Simulation summary

| compound | symmetry | functional | remark | result | expt. |
|---|---|---|---|---|---|
| P63/mmc Mg(0001) on Fm-3m CaF2(111) | - | r²SCAN+rVV10 with HSE06 band edges | this method failed a lab check: a barrier's change between two metals on one substrate | Schottky barrier Φ_n 2.49 eV; Schottky barrier Φ_p 7.00 eV | - |
| Fe4N(100) [Pm-3m]/LaAlO3(01-12) [R-3c] interface | - | r²SCAN+rVV10 | - | shortest interatomic distance across the interface 1.96 angstrom | - |
| Li2Te(111) [Fm-3m] grown on ZnSe(110) [F-43m] | - | r²SCAN+rVV10 with HSE06 band edges | - | E_v(Li2Te) - E_v(ZnSe) 0.264 eV; E_c(Li2Te) - E_c(ZnSe) 0.842 eV | - |
| hexagonal V2WC2 | P63mc, No. 186 | DFT (r2SCAN) | - | ΔE_f -0.37 eV per atom | - |
| RuAl(100) [Pm-3m]/SrHfO3(010) [Pnma] | - | r²SCAN+rVV10 with HSE06 band edges | this method failed a lab check: a barrier's change between two metals on one substrate | Schottky barrier Φ_n 2.84 eV; Schottky barrier Φ_p 2.90 eV | - |
| KErS2(0001) [R-3m] grown on TlErS2(0001) [R-3m] | - | r²SCAN+rVV10 with HSE06 band edges | 4f levels left out | E_v(KErS2) - E_v(TlErS2) -1.09 eV; E_c(KErS2) - E_c(TlErS2) 0.298 eV | - |
| HfO2(11-1) [P21/c] grown on Ag2GeS3(110) [Cmc21], coincidence cell 2 | - | r²SCAN+rVV10 with HSE06 band edges | - | E_v(HfO2) - E_v(Ag2GeS3) -2.14 eV; E_c(HfO2) - E_c(Ag2GeS3) 1.90 eV | - |
| GaSb/AlSb heterojunction grown on GaSb(001) | - | HSE06+SOC | - | E_c(AlSb) - E_c(GaSb) 0.417 eV; E_v(GaSb) - E_v(AlSb) 0.450 eV; calculated E_g(GaSb) 0.589 eV; calculated E_g(AlSb) 1.46 eV | the interface of GaSb with AlSb: conduction band offset = 0.487 eV (AlSb's edge is the higher, 300 K), valence band offset = 0.4 eV (in size, superlattice, photoemission) |